Calculated properties

Mg₂Ge₂N₃Cl₃ in R3 was studied in PBEsol+D3 (remark: doubtful), where its hole effective mass mh* harmonically averaged over directions equals 0.853 mₑ.